With PBEsol, we obtain for a Sn atom occupying a Ru lattice site (Sn_Ru) in rutile-type RuO2 (1 out of 8) a substitution energy of -0.97 eV.
Calculations on an AlTi(001) slab (space group C2/m) (8.6 Å slab) with PBEsol yield a DOS within ~0.2 eV of E_F of 0.927 states/eV per atom.